According to PBE, MnFe2PdNi8 (P4mm) (-0.75% uniaxial strain along [001]) has an average strain perpendicular to the loading direction of 0.279 %.

At the r2SCAN level, ZrN (P63/mmc) (-0.5% uniaxial strain along [0001]) shows an average strain perpendicular to the loading direction of 0.089 %.